First-principles data

## Si dangling bond backed by two C and one O near the interface of SiO$_{2}$ on the (001) face of 3C-SiC, 0.8 Å into the 3C-SiC from interface 1, total charge 0, reaction: Si• + H2 → Si-H + H
hybrid DFT (HSE06) results
remark: one path at one site in one model; may include a change elsewhere in the stack; the reactants have a lower arrangement; the products have a lower arrangement; this method missed its lab check
energy of the final state relative to the initial state: 0.65 eV

## amorphous InGaZnO_x (In/Ga/Zn molar ratio 2/1/1), O atom (bonded to 3 In and 1 Zn; to 3 In and 1 Ga without the defect; 2.69 Å from the defect) at an O vacancy holding one H (charge +1; as H on metal; the missing O was bonded to 1 In, 2 Ga and 1 Zn; nearest metals Ga at 1.8 Å, Zn at 1.8 Å, In at 2.2 Å, Ga at 2.9 Å and In at 3.7 Å)
DFT (r2SCAN) results
remark: such values missed their lab check; a learned potential made the glass
NQCC C_Q for ¹⁷O: 2.83 MHz
electric-field-gradient (EFG) asymmetry η: 0.60

## magnesium oxide, B–Ga defect pair (B$_\text{Mg}$–Ga$_\text{Mg}$), q = +2
DFT (r2SCAN) results
remark: such values missed their lab check
initial-state E$_{B}$(defective) − E$_{B}$(pristine) for O 1s, averaged over 2 atoms 3.7 Å from the defect center: 0.96 eV
defect-induced change in the 1s binding energy of one oxygen atom 4.4 Å from the center of the defect (initial-state model, relative to the perfect crystal): 0.79 eV

## SiH$_{3}$N(CH$_{3}$)$_{2}$* → SiH$_{2}$N(CH$_{3}$)$_{2}$* + H* over Ni-terminated δ-Ni$_{2}$Si(100) (axes b < a < c) in the presence of 13.4 Si per nm², lateral cell area: 1.05 nm²
harmonic transition-state theory on optB88-vdW//rev-vdW-DF2 results
remark: the same calculation in rev-vdW-DF2 missed its lab check on clean surfaces' barriers; the surface itself rearranges; may be too fast, as any rise to the separated fragments isn't counted
log10 of the rate constant of the forward reaction in s⁻¹ at 200 °C: 7.1
log10 of the rate constant of the forward reaction in s⁻¹ at 300 °C: 8.0
log10 of the rate constant of the forward reaction in s⁻¹ at 400 °C: 8.7
reactive sticking coefficient at 300 °C (log10): -2.4

## antipolar o-Hf$_{0.5}$Zr$_{0.5}$O$_{2}$ (Pbca) with 3.12% of cation sites occupied by Zn and 3.12% by W, zero stress, one Hf$_{15}$Zr$_{15}$ZnWO$_{64}$ special quasirandom structure (SQS)
r2SCAN+rVV10 results
effective coordination number of tungsten: 6.5
average first-shell bond length of W: 1.981 Å
effective coordination number of oxygen: 3.4
average first-shell bond length of O: 2.128 Å

## SiH3CH3 adsorbed on Si-terminated CoSi2(111) precovered with 2.7 Me-amd per nm², 1.49 nm² cell, Me-amd: N,N'-dimethylacetamidinate
r2SCAN+rVV10//rev-vdW-DF2 results
remark: the same calculation in rev-vdW-DF2 missed its lab check on clean surfaces; the layer rearranges into a lower form than its reference; the layer has a lower arrangement that the search missed
energy of adsorption (negative = exothermic): -0.47 eV

## α-In$_{2}$Se$_{3}$-type monolayer of In$_{2}$SeTe$_{2}$ (Se-In-Te-In-Te from the bottom), reversed form (fourfold metal above) on the polar form's lattice, polar form being the one with its fourfold metal below
DFT (PBEsol) results
remark: not checked against measurements; the gap closes away from the polar form, so it's sensitive to the k-mesh
relative energy (polar phase set to zero): 19.20 meV per 5-atom cell

## SiICH3(ads) → SiCH3(ads) + I(ads) on HfSi(210) (Si termination, b < c < a setting)
rev-vdW-DF2 results
d$_{TS}$(Si-I), breaking bond: 3.37 Å
ν‡ (magnitude of the imaginary frequency, fixed slab): 25 cm^-1
net QTAIM charge on the adsorbate in the transition state: -0.67 e
ZPVE correction to the forward barrier height: -0.01 eV

## amorphous Ga2O3, O atom (bonded to 3 Ga; 3.20 Å from the defect) at interstitial H (charge -1; as H on metal; nearest metals Ga at 1.5 Å, Ga at 2.5 Å, Ga at 2.8 Å, Ga at 3.0 Å and Ga at 3.2 Å)
DFT (r2SCAN) results
remark: such values missed their lab check; a learned potential made the glass; usually not the lowest form at this charge; includes a lasting rearrangement of the glass
NQCC C_Q for ¹⁷O: 5.26 MHz
electric-field-gradient (EFG) asymmetry η: 0.04

## molybdenum in Im$\bar{3}$m, Pd impurity on the (110) surface, substitutional Pd on a top-layer Mo site at the step foot of unreconstructed vicinal (5 4 $\bar{1}$), 11.5 Å wide terraces, one Pd every 8.1 Å along the [1$\bar{1}$1] step direction
DFT (PBEsol) results
z − z(unrelaxed step edge): -1.96 Å
lateral offset from the unrelaxed step edge toward the lower terrace: 1.51 Å
shortest Pd-Mo interatomic distance: 2.66 Å

## monoclinic HfO2 in P21/c, N on O's site next to Sn on Hf's site, charge 0, spin 1/2, on the O site with 3 Hf at a mean 2.08 Å, about C1 symmetry, nucleus: O with 3 Hf at 2.03 to 2.14 Å, 2.87 Å from the atom with the most spin
r2SCAN on HSE06 geometries results
remark: this charge is never the stable one; in a test radical the isotropic part was over 25% off the all-electron value
isotropic hyperfine parameter a for ¹⁷O: -8.69 MHz
anisotropic ¹⁷O hyperfine coupling constant b (A∥ = a + 2b): -5.13 MHz

## W in Im-3m, ordered alloy with Ca on 1 of 16 W sites, neutral W15Ca cell of symmetry Pm-3m, in tension along [100], other stresses relaxed
DFT (PBEsol) results
true stress in tension at 1% strain: 3.55 GPa
true stress in tension at 2.5% strain: 8.42 GPa
true stress in tension at 5% strain: 15.5 GPa
true stress in tension at 7.5% strain: 21.1 GPa
true stress in tension at 10% strain: 24.5 GPa
true stress in tension at 12.5% strain: 26.4 GPa

## molybdenum mononitride in Pnma, Mg solute, rich limits from the elemental reference phases or the onset of spontaneous vacancy formation, neglecting secondary compound phases
RPBE on r2SCAN geometries results
remark: the same calculation in r2SCAN missed its lab check; the perfect host can distort, which makes this less sure; this route is in doubt
Mo-rich equilibrium activation enthalpy of diffusion via V_Mo, with its most stable site as the zero of energy: 3.04 eV
Q (V_Mo mechanism, equilibrium, N-rich, from the most stable site): 2.60 eV

## amorphous In-Zn-O with In:Zn = 1:2, Zn atom (bonded to 3 O and 1 H; to 4 O without the defect; 1.85 Å from the defect) at an O vacancy holding one H (charge -1; as H on metal; the missing O was bonded to 4 Zn; nearest metals Zn at 1.8 Å, Zn at 1.8 Å, Zn at 2.0 Å, Zn at 2.1 Å and Zn at 2.9 Å)
LAK on r2SCAN geometries results
remark: such values missed their lab check; a learned potential made the glass; it may ionize in a larger cell; metals trap two of the electrons, and in HSE06 such forms are almost never as stable as charge +1
⁶⁷Zn NMR quadrupolar coupling parameter C_Q: 24.9 MHz

## splitting of VO(OH)$_{2}$-OVO(OH)$_{2}$ (V$_{2}$O$_{5}$ model cluster) at the V–O bond by H$_{2}$O$_{2}$ (its O–O bond remaining unbroken) under aqueous conditions, 3 additional explicit H₂O, etchant at 1 mol L⁻¹, path starting with binding of the new group at the metal center
ωB97M-V/SMD//B3LYP-D4 results
remark: this method missed its lab check; includes the metal's uptake of water; the metal may hold too few waters; forms with a further bridge, which can be much lower, were left out
relative Gibbs energy of TS1 (V-O formation, 25 °C, separated reactants taken as zero): 42.5 kJ/mol
Gibbs free energy change at 25 °C from the separated reactants to the second intermediate, with the bond intact and a new non-water ligand on the metal center: 20.3 kJ/mol
Gibbs free energy of TS3 (H transfer) relative to the separated reactants at 25 °C: 28.3 kJ/mol

## cubic diamond (carbon), divacancy (V$_\text{C}$–V$_\text{C}$), spin-polarized, total moment 1 μB at charge state -1 and 0 μB at charge state -2
DD-r2SCAN results
remark: the spin is unsure; may be a broken-symmetry spin state; such values missed their lab check
0 K emission peak width (FWHM) for capture of a CBM electron by the -1 charge state: 0.20 eV
emission bandwidth at 0 K for hole capture by a center of charge -2: 0.22 eV

## a-InGaZnO$_{4}$ with 6.9 surface OH sites per nm², band of the symmetric C-H stretch of CH2 bonded to C and Zn (one mode per cell) at the reacting site before the step O-H* + O-ZnEt* → (O)2Zn* + C2H6 (earlier: ZnEt2 binds at O-H and loses Et as C2H6), A$_{cell}$ = 1.2 nm²
rev-vdW-DF2 results
remark: one small patch, and a learned potential made the glass
mean bond distance of the stretching bonds: 1.103 Å

## Rh(C2H4)2Cp adsorbed on Rh(211) precovered with 7.9 O per nm², lateral cell area: 1.78 nm²
optB88-vdW//rev-vdW-DF2 results
remark: the same calculation in rev-vdW-DF2 missed its lab check on clean surfaces
formation energy (against Rh(C2H4)2Cp(g)): -1.06 eV
change in E$_{ads}$ with respect to the pristine surface (positive = less strongly bound): 1.85 eV

## otherwise hydrogen-terminated Si(110) surface, band of the antisymmetric deformation of CH3 bonded to Si (mixed with the antisymmetric deformation of CH3 bonded to Ga; 2 modes per cell) at the reacting site after the step Ga(CH3)3(g) → Ga(CH3)2* + CH3* (at two bonded surface atoms (bare Si and bare Si)), A$_{cell}$ = 1.3 nm²
r2SCAN+rVV10 results
remark: the product may have lower forms
proportion of the band due to the named motion: 69 %

## nitrided SiO$_{2}$ on Si$_{0.75}$Ge$_{0.25}$(110) coherently strained to Si, Si atom (bonded to 2 Si at 2.35 to 2.37 Å and 1 Ge at 2.42 Å; 0.0 Å from the defect's centre; 0.6 Å into the Si0.75Ge0.25 from the interface) at a Si dangling bond (backed by two Si and one Ge) (charge -1; 0.6 Å into the Si0.75Ge0.25 from the interface) in a stack
hybrid DFT (HSE06) results
remark: one small model of the interface
IAO-derived net atomic charge q(Si) in the ground state: -0.29 e

## dissociation of adsorbed AlH(CH$_{3}$)$_{2}$ into adsorbed Al(CH$_{3}$)$_{2}$ and H on Al/Ir-terminated IrAl(110) with 9.8 preadsorbed F atoms per nm², lateral cell area: 1.02 nm²
r2SCAN+rVV10//rev-vdW-DF2 results
remark: the same calculation in rev-vdW-DF2 missed its lab check on clean surfaces' barriers; the layer has a lower arrangement that the search missed; the saddle has no imaginary mode on a rigid slab; the surface itself rearranges; the layer rearranges into a higher form than its reference, and a lower one may exist; the search may have missed a lower arrangement of the layer; may include a further rebuilding of the surface
E$_{a}$,app (from the gas-phase reactant): -4.32 eV

## β-Si3N4(0001) with 6.0 NH2 and 6.0 NH per nm², O atom (in C2CoNO3; bonded to C; one of 2 alike) of the adsorbed product of the step Co(CO)3(NO) → Co(CO)2(NO)* + CO, coverage 0.67 per nm²
r2SCAN ΔSCF on r2SCAN+rVV10 geometries results
remark: not checked against measurements; the product may have lower forms
O 1s BE shift, initial-state part (reference: O bonded to C in gas-phase Co(CO)$_{3}$(NO)): -1.75 eV

## (111) face of bare platinum, ordered monolayer of the sulfonic acid C10H5F17O3S (R-SO3H → RSO3* + ½ H2, R = 1H,1H,2H,2H-perfluorodecyl), 3.75 molecules/nm², 1 per cell
optB88-vdW on rev-vdW-DF2 geometries results
remark: this kind of calculation missed its lab check; such changes were mostly too negative; noisy by about 0.05 eV; includes a rearrangement of the surface
WF shift vs. uncoated substrate: -0.54 eV

## gas-phase dissociative electron attachment e⁻ + Si(OMe)3(dmae) → Si(OMe)3 + dmae⁻, dmae: 2-dimethylaminoethoxo
PBE0-D3(BJ)//ωB97X-D3(BJ) results
remark: not checked against measurements
thermochemical onset at 0 K: 3.40 eV